Computed values

When a Si atom (in Cl4Si2; bonded to Cl and Si, and to N of the surface) of the adsorbed product of the step N-Si(SiCl3)Cl2* + H → N-Si(SiCl3)Cl* + HCl (earlier: Si2Cl6 binds at N-H and loses Cl as HCl; SiCl3 = trichlorosilyl) on (0001) surface of β-Si₃N₄ with NH₂ and NH coverages of 6.0 and 6.0 nm⁻² (0.67 nm⁻² coverage) is calculated with HSE06 ΔSCF on r2SCAN+rVV10 geometries (remark: its lab check passed, but had no case like this; the product may have lower forms; less sure, as electrons probably drifted into a level that the hole pulls down), the BE(Si 2p3/2) relative to E_vac of the surface prior to adsorption (single-line experimental calibration) is 105.66 eV and the Si 2p3/2 BE shift from the substrate signal is 0.98 eV.

When a surface Si atom (bonded to 4 Ni and Si, and to Sn of the adsorbate; 0.1 Å above the adsorbate-free surface's top heavy atom) beside intact adsorbed Sn(NMe2)4 on pristine NiSi(010) in the Pnma setting with b as the smallest lattice parameter (0.44 nm⁻² coverage) is calculated with r2SCAN ΔSCF on r2SCAN+rVV10 geometries (remark: its lab check passed, but had no case like this; the thin slab distorts; the surface is metastable, as it has a lower form; at best metastable, as a reacted form is lower), the Si 2p3/2 BE (vs. EF, one-point calibration to experiment) is 98.99 eV, the Si 2p3/2 BE shift from the substrate signal is -0.58 eV, the initial-state term of ΔEB(Si 2p3/2) relative to the substrate line is -0.35 eV and the relaxation contribution to the Si 2p3/2 chemical shift with respect to the substrate peak is -0.23 eV.

When a surface Si atom (bonded to H and 3 Si; 1.5 Å below the adsorbate-free surface's top heavy atom) beside reacted SiH3(NMe2) (split into C2H8FNSi (with F from the slab, with no bond to the surface) and H (on Si)) on fluorine-passivated Si(100)-2×1 surface with a single F on every dimer atom (0.85 nm⁻² coverage) is calculated with HSE06 ΔSCF on r2SCAN+rVV10 geometries (remark: its lab check passed, but had no case like this; other products may be lower), the BE(Si 2p3/2) relative to E_vac of the surface prior to adsorption (single-line experimental calibration) is 105.84 eV and the Si 2p3/2 BE shift from the substrate signal is 0.12 eV.

When a Si atom (bonded to 2 H and 2 N, and to N of the surface) of intact adsorbed SiH2(NHtBu)2 on bare cubic TaN(100), distorted (coverage 0.65 per nm²) is calculated with RPBE ΔSCF on r2SCAN+rVV10 geometries (remark: its lab check passed, but had no case like this; the thin slab distorts; the surface is metastable, as it has a lower form; the slab is probably too thin, so it may be 0.4 eV off), the Si 2p3/2 BE (vs. EF, one-point calibration to experiment) is 102.28 eV.

When a Si atom (in a molecule with no bond to the surface; bonded to F and 3 C) of intact adsorbed SiMe3F on amorphous SiO₂ surface with OH at an areal density of 4.1 nm⁻² (0.69 nm⁻² coverage) is calculated with PBEsol ΔSCF on r2SCAN+rVV10 geometries (remark: its lab check passed, but had no case like this; one small patch, and a learned potential made the glass; the surface is metastable, as it has a lower form), the BE(Si 2p3/2) relative to E_vac of the surface prior to adsorption (single-line experimental calibration) is 106.50 eV and the Si 2p3/2 BE shift from the substrate signal is -2.09 eV.

When a Si atom (in SiH3; bonded to 3 H, and to O of the surface) of the adsorbed product of the step O-H* + SiH3(NiPr2) → O-SiH3* + HNiPr2 on Si₀.₅Ge₀.₅(100) with Si–OH and Ge–H on every dimer, alternating sides along the dimer row (0.82 nm⁻² coverage) is calculated with HSE06 ΔSCF on r2SCAN+rVV10 geometries (remark: its lab check passed, but had no case like this; one random arrangement of the alloy; the product may have lower forms), the BE(Si 2p3/2) relative to E_vac of the surface prior to adsorption (single-line experimental calibration) is 106.00 eV and the Si 2p3/2 BE shift from the substrate signal is 2.26 eV.

When a Si atom (bonded to N and 3 C; one of 2 alike) of intact adsorbed SiMe3(NHSiMe3) on clean AlN(101̄0) surface (0.59 nm⁻² coverage) is calculated with HSE06 ΔSCF on r2SCAN+rVV10 geometries (remark: its lab check passed, but had no case like this; at best metastable, as a reacted form is lower), the BE(Si 2p3/2) relative to E_vac of the surface prior to adsorption (single-line experimental calibration) is 106.61 eV.